PBEsol run on Hf2ZrLiN (hafnium zirconium lithium nitride) (space group P4/mmm, No. 123) finished: product of resistivity and electron mean free path in the ab plane = 12.07 10⁻¹⁶ Ω m², ρ × λ parallel to the c axis = 11.36 10⁻¹⁶ Ω m², ν (Hill average) = 0.260, aggregate compressional wave velocity VP = 5.102 km/s, speed of sound (shear waves, polycrystal) = 2.905 km/s, θD from the mean sound velocity = 373.3 K
PBEsol run on intermetallic HfTaCu (space group P4/mmm, No. 123) finished: product of resistivity and electron mean free path in the ab plane = 7.782 10⁻¹⁶ Ω m², ρ × λ parallel to the c axis = 16.50 10⁻¹⁶ Ω m², ν (Hill average) = 0.396, aggregate compressional wave velocity VP = 3.905 km/s, speed of sound (shear waves, polycrystal) = 1.618 km/s, θD from the mean sound velocity = 212.0 K
PBEsol run on intermetallic Ta3W2Mo (space group P4/mmm, No. 123) finished: product of resistivity and electron mean free path in the ab plane = 6.457 10⁻¹⁶ Ω m², ρ × λ parallel to the c axis = 7.601 10⁻¹⁶ Ω m², ν (Hill average) = 0.358, aggregate compressional wave velocity VP = 4.642 km/s, speed of sound (shear waves, polycrystal) = 2.184 km/s, θD from the mean sound velocity = 287.8 K
r2SCAN run on RhPd (space group P-6m2), on the lattice of PtPd (remark: doubtful: the cells may be in different spin or electronic states, so their differences needn't come from the stated change) finished: product of resistivity and electron mean free path in the ab plane = 6.082 10⁻¹⁶ Ω m², ρ × λ parallel to the c axis = 6.962 10⁻¹⁶ Ω m²
PBEsol run on intermetallic SrMgZnGa2 (space group I-4m2, No. 119) finished: product of resistivity and electron mean free path in the ab plane = 16.51 10⁻¹⁶ Ω m², ρ × λ parallel to the c axis = 10.79 10⁻¹⁶ Ω m², ν (Hill average) = 0.223, aggregate compressional wave velocity VP = 4.443 km/s, speed of sound (shear waves, polycrystal) = 2.654 km/s, θD from the mean sound velocity = 314.9 K
PBEsol run on YPt3P (space group P4mm) finished: product of resistivity and electron mean free path in the ab plane = 16.55 10⁻¹⁶ Ω m², ρ × λ parallel to the c axis = 16.10 10⁻¹⁶ Ω m², ν (Hill average) = 0.326, aggregate compressional wave velocity VP = 4.593 km/s, speed of sound (shear waves, polycrystal) = 2.335 km/s, θD from the mean sound velocity = 302.9 K
r2SCAN run on Sc2GeSe (space group R-3m), on the lattice of Sc2GeS finished: product of resistivity and electron mean free path in the ab plane = 35.29 10⁻¹⁶ Ω m², ρ × λ parallel to the c axis = 44.46 10⁻¹⁶ Ω m²
PBEsol run on intermetallic TiZr2 (space group I4/mmm, No. 139) (remark: doubtful: it relaxed to a cell whose proportions differ from the given one's by over 8%) finished: product of resistivity and electron mean free path in the ab plane = 6.185 10⁻¹⁶ Ω m², ρ × λ parallel to the c axis = 9.621 10⁻¹⁶ Ω m²